{"compound": "gas-phase reaction TeMe(SH) → TeMe + SH", "method": "PBE0-D3(BJ)", "reactant Te-S distance to the leaving group [Å]": 2.377, "total WMBO to the leaving ligand": 1.00, "relaxed force constant of the bond that breaks [N/m]": 207, "Σq_Bader over the atoms of the leaving ligand, reactant state [e]": -0.30, "non-ZPE-corrected dissociation energy to fragments in their unrelaxed geometries [kJ/mol]": 257}